Crystal; System; Functional; Remark; Passivation reaction energy (negative if exothermic) exchanging atoms with black P and Si (Fermi level at mid-gap of Si) [eV]
P_Si at a Si dangling-bond site backed by three Si atoms near the Si(001)/Si2N2O interface; z = 1.0 Å into Si, with z = 0 at interface 2; HSE06; "one site in one model; not checked against measurements"; -1.22
P_Si at a Si dangling-bond site backed by three Si atoms near the Si(001)/HfSiO4 interface; distance from interface 1 0.7 Å, within Si, upper (001) face adjoining HfSiO4; HISS; "one site in one model; not checked against measurements"; -1.46